Within PET-OMat-S (machine-learned potential), Co₅Ag₆Ni (P3m1, No. 156) is found to have a V/N of 14.4 A^3/atom. Within DFT-PBEsol, MoV3Se8 (C2/m) (-1.6% biaxial strain in the (001) plane) is found to have a net spin moment of 0.25 μB per atom. Within DFT (r2SCAN), AuAlGa (F4̄3m, No. 216) (remark: without LO-TO splitting) is found to have a top zone-centre optical mode of 231 1/cm. Within PET-OMat-S (machine-learned potential), Fe₆GeSi (P4/mmm, No. 123) is found to have a V/N of 11.7 A^3/atom.